| Compound | Space group | Case | Functional | Result |
|---|---|---|---|---|
| trigonal AuCu₅Sn₆ | P3̄1m, #162 | - | DFT-PBEsol | electronic DOS in a window of about ±0.4 eV centered on the Fermi energy 0.335 states/eV per atom |
| tetragonal Ta₂Al | I4₁/amd, #141 | Ti(Ta) (next to 6 Al and 6 Ta), 1/16 substitution | rev-vdW-DF2 | electronic DOS in a window of about ±0.4 eV centered on the Fermi energy 0.554 states/eV per atom |
| tetragonal Au₉CuIn₂ | P4/mmm, #123 | Ga(Au) (site 4 of 4), 1/18 substitution | SOGGA11 | electronic DOS in a window of about ±0.4 eV centered on the Fermi energy 0.286 states/eV per atom |
| Zr5Sn4 | P63/mcm | Nb substituting for Zr (7-fold site), 1 in 20 | DFT-HSE06 | electronic DOS in a window of about ±0.4 eV centered on the Fermi energy 0.423 states/eV per atom |
| monoclinic Sc₄PAsSb₂ | P2/m, #10 | Te(As), 1/4 substitution | SCAN+rVV10 | electronic DOS in a window of about ±0.4 eV centered on the Fermi energy 0.217 states/eV per atom |
| tetragonal Fe₂NiZnN | P4/mmm, #123 | Mn(Ni), with 16.7% manganese | DFT-r2SCAN | electronic DOS in a window of about ±0.4 eV centered on the Fermi energy 0.492 states/eV per atom; spin polarisation near the Fermi level -58.57 %; total magnetic moment per cell 33.57 Bohr magnetons; highest spin magnetic moment among all atomic sites 3.210 Bohr magnetons |
| tetragonal Y₂CoNi₄Ge₃ | P4̄m2, #115 | Al(Ge) (5-fold site), 1/9 substitution | r²SCAN+rVV10 | electronic DOS in a window of about ±0.4 eV centered on the Fermi energy 0.605 states/eV per atom; spin polarisation near the Fermi level -16.59 %; total magnetic moment per cell 8.963 Bohr magnetons; highest spin magnetic moment among all atomic sites 1.982 Bohr magnetons |
| hexagonal Sc₅Ge₃ | P6₃/mcm, #193 | Ag(Sc) (15-fold site), 1/20 substitution | DFT-PBEsol | electronic DOS in a window of about ±0.4 eV centered on the Fermi energy 0.682 states/eV per atom |
| rocksalt indium monoselenide | Fm3̄m, #225 | Ca(In), 1/16 substitution | HISS | electronic DOS in a window of about ±0.4 eV centered on the Fermi energy 0.356 states/eV per atom |
| tetragonal Pd₂ZrSi₂ | I4/mmm, #139 | - | DFT-r2SCAN | electronic DOS in a window of about ±0.4 eV centered on the Fermi energy 0.474 states/eV per atom; GH 61.70 GPa; polycrystalline Young's modulus (Hill) 165.4 GPa; elastic stiffness constant C11 222.2 GPa; elastic stiffness constant C12 132.5 GPa; elastic stiffness constant C13 145.7 GPa |
| PtAgBi2 | P-3m1 | - | optB88-vdW | electronic DOS in a window of about ±0.4 eV centered on the Fermi energy 0.381 states/eV per atom |
| Zr4NbC5 | I4/mmm | W substituting for Zr (site 2 of 2), 5% W | r²SCAN+rVV10 | electronic DOS in a window of about ±0.4 eV centered on the Fermi energy 0.227 states/eV per atom |